First-principles data

Calculations on interstitial oxygen (Oᵢ) in monoclinic zirconium dioxide (lowest-energy structure taken separately for each charge) with DFT-r2SCAN (remark: not checked against measurements) yield a transition level above valence band (+2/0) of 0.23 eV, a pressure coefficient of the transition level's height above the valence band (+2/0) of 0 meV/GPa and a pressure coefficient of the transition level's depth below the conduction band (+2/0) of 1 meV/GPa.

Calculations on interstitial boron (Bᵢ) in trigonal LN with DFT-HSE06 (remark: a lower state may be missing; a less sure level; the host's gap is unsure; this method missed its lab check) yield a transition level above valence band (+3/+2) of 4.23 eV and a transition level below conduction band (+3/+2) of 1.00 eV.